First-principles data

hydroxylated anatase TiO2(001), with 4.7 terminal OH per nm², O atom (in ClMoO2; bonded to Mo; accepting an H bond from O) of the adsorbed product of the step O-H* + MoO2Cl2 → O-MoO2Cl* + HCl, coverage 0.78 per nm² by r²SCAN on r²SCAN+rVV10 geometries (remark: the real surface's full reconstruction is left out; the product may have lower forms) -> ground-state partial charge on O from Bader analysis -0.79 e, net Bader charge of the core-ionized oxygen atom, core-hole charge included -0.52 e, ΔN_Bader of the adsorbate (core-hole state minus ground state, overestimates charge transfer) 0.37
zinc-blende Si0.5Ge0.5, Tc atom occupying a Si lattice site (Tc_Si), an ordered alloy, charge -1, atom: Ge with 1 Tc at 2.39 Å and 3 Si at 2.40 Å, 2.4 Å from the defect by r²SCAN ΔSCF (remark: such values missed their lab check; one k-point can split like atoms by about 0.3 eV) -> binding-energy shift of the Ge 2p photoemission peak from its position in the defect-free material -0.82 eV, Ge 2p initial-state CLS vs. defect-free bulk -0.76 eV, screening contribution to the Ge 2p binding-energy shift with respect to the pristine crystal -0.06 eV
process e⁻ + Te(CF3)2 → Te(CF3)⁻ + CF3 (DEA, gas phase) by r²SCAN-D4//ωB97X-D3(BJ) (remark: not checked against measurements) -> thermodynamic threshold energy at 0 K -0.52 eV
Mo((CH3)3CN)2(N(CH3)2)2 adsorbed on Mo(110) precovered with 4.6 CN per nm², slab cell with a surface area of 1.75 nm² by r²SCAN+rVV10//rev-vdW-DF2 (remark: the same calculation in rev-vdW-DF2 missed its lab check on clean surfaces; the surface itself rearranges; the layer rearranges into a higher form than its reference, and a lower one may exist) -> binding energy to the surface (negative if bound) -2.52 eV, adsorption energy relative to that on the clean surface (positive = destabilized) 2.76 eV